Simulation summary

We ran r2SCAN-D4//ωB97X-D3(BJ) on the CoF + Cl⁻ channel of DEA to gaseous CoFCl (remark: not checked against measurements; a ground state's spin is unsure) and found that its 0 K thermochemical limit for the reaction is 0.76 eV.

When an adlayer of Cp on Si-terminated C49-TiSi2(021) (axes a < c < b) (periodic surface cell of 1.36 square nanometres) is calculated with r2SCAN+rVV10//rev-vdW-DF2 (remark: not checked against measurements; the surface itself rearranges), the average formation energy per adsorbed species at 3.7 per square nanometre, relative to CH$_4$ and H$_2$ in the gas phase is 6.25 eV.

We ran CCSD(T)//ωB97X-D3(BJ) on gaseous RhF(OH) (name: fluoro(hydroxo)rhodium) (remark: not checked against measurements) and found that its adiabatic ionization energy (AIE) is 9.95 eV, its VEA is 2.23 eV, its EA_adiab is 2.38 eV and its vertical detachment energy of the anion is 2.58 eV.

We ran LC-ωPBE-D3(BJ)/SMD//B3LYP-D4 on the reaction of H$_3$PO$_4$ with Ge(OH)$_3$–OGe(OH)$_3$ (model compound for GeO$_2$) that cleaves the Ge–O linkage in aqueous solution (plus 3 explicit H2O, etchant conc. 1 M, proceeding associatively) (remark: this method missed its lab check) and found that its activation free energy at 25 °C (largest rise from the reactants or any earlier minimum) is 38.4 kJ/mol and its log₁₀(k$_{TST}$/s⁻¹) per bond (25 °C, [etchant] = 1 M) is 6.1.

We ran r2SCAN with HSE06 band edges on a Mn atom occupying a Ga lattice site in beta-gallium oxide (at the 4i position with 6 O nearest neighbours at 2.00 Å on average) (remark: such peaks were too low in GaN; this method missed its lab check on levels) and found that its emission peak energy for radiative hole capture in charge state 0 is 1.63 eV.

When a Zn atom occupying a Ni lattice site in CaF2-type nickel disilicide is calculated with r2SCAN (remark: not checked against measurements), the Ω$_{rel}$ is 11.4 Å3, the rate of change of formation energy with (001) in-plane biaxial tensile strain is -71 meV/% and the strain derivative of the defect formation energy under uniaxial tension along [100] is -21 meV/%.

We ran r2SCAN on an O atom (bonded to 1 In, 1 Ga and 2 Zn; 3.23 Å from the defect) at interstitial H (charge -1; as H on metal; nearest metals Ga at 1.6 Å, Zn at 1.8 Å, Zn at 2.9 Å, Ga at 3.1 Å and Zn at 3.5 Å) in am-InGaZnO$_4$ (remark: not checked against measurements; a learned potential made the glass; usually not the lowest form at this charge; includes a lasting rearrangement of the glass; without the cell's charged background, about 0.2 eV higher per unit of positive charge; with the core hole its sign may differ) and found that its initial-state O 1s core-level shift (CLS) from the mean O binding energy in the defect-free film is -0.37 eV and its initial-state ΔBE(O 1s) vs. the same atom without the defect is -0.38 eV.

When CH$_3$(ads) on CoSi$_2$(110), mixed Co–Si termination (periodic surface cell of 1.21 square nanometres) is calculated with r2SCAN+rVV10//rev-vdW-DF2 (remark: not checked against measurements; the surface itself rearranges; at best metastable in rev-vdW-DF2; a forced packing, past saturation), the mean adsorption energy (per adsorbate, negative for favorable adsorption) at a surface density of 14.0 nm⁻² is -1.09 eV.

We ran LAK on an O vacancy in a stack of amorphous HfO2 and amorphous SiO2 between TiN(001) electrodes with 1.7 more O per nm² (2.0 Å from the electrode's outer plane at interface 2 (with the amorphous SiO2), at a site bonded to 1 Si + 1 Ti, 8.6×10¹³ per cm²) (remark: one site in one model; only its sign was checked against measurements) and found that its electron Schottky barrier shift (positive if the effective work function rises) is 0.19 eV.

We ran r2SCAN on an O atom (bonded to 1 In and 2 Ga; 2.86 Å from the defect) at interstitial H (charge -1; as a hydroxyl; nearest metals Ga at 2.5 Å, Ga at 2.6 Å, Ga at 2.6 Å, In at 2.9 Å and In at 2.9 Å) in amorphous 2:3:1 indium-gallium-zinc oxide (remark: not checked against measurements; a learned potential made the glass; it may ionize in a larger cell; metals trap two of the electrons, and in HSE06 such forms are almost never as stable as charge +1; without the cell's charged background, about 0.2 eV higher per unit of positive charge; with the core hole its sign may differ) and found that its initial-state O 1s core-level shift (CLS) from the mean O binding energy in the defect-free film is -0.15 eV and its initial-state ΔBE(O 1s) vs. the same atom without the defect is -0.42 eV.

We ran harmonic transition-state theory on optB88-vdW//rev-vdW-DF2 on the surface reaction CH$_3$CO_ads → CH$_3$_ads + CO_ads over Rh(211) (remark: the same calculation in rev-vdW-DF2 missed its lab check on barriers) and found that its lg(k$_{fwd}$/s⁻¹) at 200 °C is 4.6, its lg(k$_{fwd}$/s⁻¹) at 300 °C is 6.1, its lg(k$_{fwd}$/s⁻¹) at 400 °C is 7.1 and its log10 of the backward rate constant in site⁻¹ s⁻¹ at 300 °C and unit coverages is 0.0.

When the gas-phase reaction Zr(NMe2)3(OMe) → ZrH(NMe2)3 + HCHO is calculated with transition-state theory on PBE0-D3(BJ) (remark: not checked against measurements; the saddle lies below the separated products), the log10 of the high-pressure-limit rate constant in s⁻¹ at 200 °C is -13.9, the log10 of the high-pressure-limit rate constant in s⁻¹ at 300 °C is -9.1 and the log10 of the high-pressure-limit rate constant in s⁻¹ at 400 °C is -5.7.

We ran scalar-relativistic LDA on a single gas-phase pair of neutral C and Fe atoms (lowest electronic state found, head-on collision, vs. center-of-mass energy) (remark: not checked against measurements) and found that its distance of closest approach r$_0$ at E = 1000 eV is 0.3342 Å and its distance of closest approach r$_0$ at E = 3000 eV is 0.2073 Å.

We ran transition-state theory on rev-vdW-DF2//r2SCAN+rVV10 on the reaction SiHCl3(g) → SiCl3* + H* (dissociative adsorption; SiCl3 goes to the Si rest atom and H to the Si adatom) at an adatom and the nearest rest atom (bare Si and bare Si) on clean Si(111)-2×2 with adatoms (computational cell spanning 1.54 nm^2) (remark: r2SCAN+rVV10 missed its lab check on barriers; a barrierless path may exist) and found that its log10 of the rate constant (s⁻¹) for reaction from the adsorbed state at 800 °C is 10.4 and its log10 of the rate constant (s⁻¹) for reaction from the adsorbed state at 1000 °C is 10.6.

When P-doped 2H-MoS$_2$ (P63/mmc) with 1% of S sites substituted (3.7×10²⁰ cm⁻³) (bulk layered compound, periodic impurities in the neutral charge state, lattice vectors from r2SCAN+rVV10 before doping, SOC off) is calculated with TASK on r2SCAN+rVV10 geometries (remark: not checked against measurements), the Ω$_{cell}$ × rms hole–dopant matrix element M$_{kk}$′ for k and k′ 0.46 Å⁻¹ apart at 0.31 eV from the band edge is 140 eV Å³.

We ran r2SCAN ΔSCF on r2SCAN+rVV10 geometries on a Mo atom (in F5Mo; bonded to 5 F, and to Ru of the surface) of reacted MoF6 (split into F5Mo (on Al and Ru) and F (on Al and Ru)) on bare (110) face of RuAl (coverage 1.00 × 10¹⁴ cm⁻²) (remark: not checked against measurements; other products may be lower; less sure for a transition metal in a compound) and found that its Mo 3d5/2 BE shift from Mo with 6 bonded F neighbors in MoF$_6$ vapor (WF of the adsorbate-free surface added) is -8.88 eV, its initial-state Mo 3d5/2 CLS vs Mo bonded to 6 F in MoF$_6$(g), after adding Φ of the adsorbate-free surface is -4.40 eV and its core-hole relaxation component of the molybdenum 3d5/2 binding energy shift relative to Mo bonded to 6 F in an isolated MoF$_6$ molecule, vacuum-aligned by adding the work function of the adsorbate-free slab is -4.48 eV.

We ran r2SCAN+rVV10 on wurtzite-type Al$_{0.75}$Sc$_{0.25}$N with lanthanum substituted on 8.33% of the cation sites ((0001) thin film under +3% biaxial strain, one quasirandom Al$_{32}$Sc$_{12}$La$_4$N$_{48}$ supercell) and found that its mean in-plane Born effective charge of Al (plane normal to c) is 2.65 e, its mean transverse (Born) effective charge Z*$_T$ of Al for displacement and polarization along c is 2.80 e, its mean in-plane Born effective charge of La (plane normal to c) is 3.78 e, its mean transverse (Born) effective charge Z*$_T$ of La for displacement and polarization along c is 3.84 e, its mean in-plane Born effective charge of Sc (plane normal to c) is 3.02 e and its mean transverse (Born) effective charge Z*$_T$ of Sc for displacement and polarization along c is 3.44 e.

When the gas-phase proton-transfer reaction MoOCl$_4$ + N$_2$H$_4$ → MoO(NH$_2$NH)Cl$_3$ + HCl is calculated with transition-state theory with Eckart tunneling on r2SCAN-D4//ωB97X-D3(BJ) (remark: the same calculation in ωB97M-V missed its lab check on rates; overstated, as the saddle lies below the reactants), the log₁₀ of the second-order rate constant (cm³ molecule⁻¹ s⁻¹) in the infinite-pressure limit at 100 °C is -10.4, the log₁₀ of the second-order rate constant (cm³ molecule⁻¹ s⁻¹) in the infinite-pressure limit at 200 °C is -11.3, the log₁₀ of the second-order rate constant (cm³ molecule⁻¹ s⁻¹) in the infinite-pressure limit at 300 °C is -11.9 and the log₁₀ of the second-order rate constant (cm³ molecule⁻¹ s⁻¹) in the infinite-pressure limit at 400 °C is -12.3.

We ran r2SCAN+rVV10 on a C atom (in C6H13S; bonded to 3 H and C) of reacted HexSH (split into C6H13S (on Zr) and H (on O)) on monoclinic ZrO$_2$(-111) hydroxylated to 4.5 bridged OH groups/nm² (coverage 0.75 × 10¹⁴ cm⁻²) (remark: other products may be lower) and found that its C–H bond length is 1.09 Å, its C-C bond distance is 1.52 Å and its vertical offset Δz from the highest non-H atom of the pre-adsorption surface is 2.6 Å.

When an O atom (bonded to 2 Si at 1.63 Å with an angle of 130°; 0.1 Å into the amorphous ZrO2 from the interface) in a stack of amorphous ZrO$_2$/amorphous SiO$_2$ heterostructure is calculated with HSE06 (remark: one small model of the interface), the IAO atomic charge of oxygen in the electronic ground state is -0.94 e.

When a Si atom (in C4H12NSi; bonded to 2 C and N, and to O of the surface) of reacted SiMe2(NMe2)2 (split into C4H12NSi (on Al and O) and C2H6N (on Al)) on bare, unpassivated (0001) surface of the α polymorph of Al$_2$O$_3$ (coverage 0.73 × 10¹⁴ cm⁻²) is calculated with r2SCAN+rVV10 (remark: other products may be lower), the Si–C bond length is 1.86 Å, the Si–N bond length is 1.88 Å, the Si–O(surf) bond length is 1.69 Å and the vertical offset Δz from the highest non-H atom of the pre-adsorption surface is 2.1 Å.

We ran r2SCAN on a Si atom occupying a Hf lattice site in monoclinic hafnium oxide (spin state with total moment 1 μB for defect charge +1 and 0 μB for defect charge 0) (remark: such values missed their lab check) and found that its effective vibrational energy ħΩ of the charge +1 state along the +1/0 configuration coordinate is 24 meV, its relaxation energy in charge state 0, from the equilibrium geometry of charge state +1 is 1.31 eV, its dimensionless Huang–Rhys coupling constant S for the defect relaxing in charge state 0 from its charge +1 geometry is 37, its effective vibrational energy ħΩ of the charge 0 state along the +1/0 configuration coordinate is 31 meV and its emission FWHM at 0 K for electron capture in charge state +1 is 0.59 eV.

When Al segregant at the O-terminated Mo(110)/SiO$_2$(0001) coincidence interface (SiO$_2$ as α-quartz) (Γ = 1/1.19 atoms/nm², 17:6 interface supercell, twisted by 4.7°, SiO$_2$ lattice strained -0.9% and -4.3%) is calculated with PBEsol (remark: the same calculation in r2SCAN missed its lab check; an idealized interface, with no sites tried inside the SiO2; the partner has distorted; the conductor would break within itself first; the fracture surfaces are metastable; the bare oxygen-rich face may have a lower form), the effect of solute on work of separation, per solute atom, Rice-Wang (positive = cohesion-enhancing, negative = embrittling), Mo-side fracture surface carrying the solute is -0.30 eV.

We ran ωB97M-V//ωB97X-D3(BJ) on the gas-phase reaction between WO2Cl2 and BH3 yielding the addition product WH(O)(BH2O)Cl2 (remark: not checked against measurements) and found that its enthalpy change at 298 K from the separated reactants to the singlet activated complex of step 2 of 2 is -77.8 kJ/mol.

When one N atom replacing one O atom in amorphous In-Ga-Zn oxide (In:Ga:Zn atomic ratio 1:2:1) (nearest neighbors of the original O atom: Zn (1.99 Å), In (2.16 Å), Ga (2.18 Å), In (2.23 Å), E$_F$ = E$_C$, vs. ½N$_2$ and ½O$_2$) is calculated with r2SCAN (remark: a learned potential made the glass; not checked against measurements, and a related check on crystals missed; a single hole may be bound too weakly; one site in one model), the charged-state formation energy (q = 0) is 4.46 eV.

When dissociative ionization of gaseous BiF by electron impact to form Bi⁺ + F + 2 e⁻ is calculated with r2SCAN-D4//ωB97X-D3(BJ) (remark: not checked against measurements; an atom's spin-orbit lowering may be too small), the 0 K thermochemical limit for the reaction is 11.46 eV.

We ran HSE06 on r2SCAN+rVV10 geometries on a 4-layer stack of MoSe2 in AbA CaC AcA CbC stacking (sites lettered from the bottom, anions in capitals) (remark: not checked against measurements) and found that its layer 1 character of the conduction-band minimum (bottom layer = 1) is 11 %, its layer 2 character of the conduction-band minimum (bottom layer = 1) is 39 %, its layer 3 character of the conduction-band minimum (bottom layer = 1) is 39 % and its layer 4 character of the conduction-band minimum (bottom layer = 1) is 11 %.

When a complex of a N atom occupying an O lattice site and a Ga atom occupying a Si lattice site in low quartz (silica) (spin-1/2 center with charge +1 and roughly C1 symmetry) is calculated with HSE06, the total spin population on the Ga atoms is -0.01 electrons, the total spin population on the N atoms is 0.67 electrons, the total spin population on the O atoms is 0.32 electrons and the total spin population on the Si atoms is 0.01 electrons.

We ran CCSD(T)//ωB97X-D3(BJ) on the ionizing collision of an electron with a free AsF$_5$ molecule producing AsF$_4$ + F⁺ + 2e (remark: not checked against measurements) and found that its 0 K thermochemical limit for the reaction is 21.89 eV.

We ran DD-PBE0 on r2SCAN geometries on an extra Na atom in densified amorphous SiO2 (Fermi level at mid-gap) (remark: not checked against measurements; the glass is a bond-switching model) and found that its energetically favoured charge state is 1 e.

When the recoil ejection of SiF3 from the surface of Si0.5Ge0.5(100)-(2×1), with one H on each dimer atom, then modified (H replaced by F: 6.5 per nm²) (recoil: 3.594 eV to whole SiF$_3$, direction: outward normal, surface attachment: 1 Si-Ge bond, depth of group's Si below highest atom: 0.98 Å, cell: 1.22 nm², temperature: 0 K, one trajectory) is calculated with r2SCAN molecular dynamics, the magnetic moment summed over the atomic spheres of the SiF$_3$ at 20.82 fs is 0.00 Bohr magnetons, the magnetic moment summed over the atomic spheres of the SiF$_3$ at 40.43 fs is 0.00 Bohr magnetons, the magnetic moment summed over the atomic spheres of the SiF$_3$ at 69.85 fs is 0.00 Bohr magnetons, the magnetic moment summed over the atomic spheres of the SiF$_3$ at 112.35 fs is 0.34 Bohr magnetons and the magnetic moment summed over the atomic spheres of the SiF$_3$ at 184.27 fs is 0.44 Bohr magnetons.

When the gas-phase ion-pair formation e⁻ + ZrMeF → ZrF⁺ + CH3⁻ + e⁻ is calculated with B2GP-PLYP-D3(BJ)//ωB97X-D3(BJ) (remark: not checked against measurements; a ground state's spin is unsure), the 0 K thermochemical limit for the reaction is 9.67 eV.